Computed values

Task: estimate the PBEsol result for tetragonal TaHfWMo (P4mm, tetragonal).
Answer: elastic-constant Debye temperature TD 239.0 K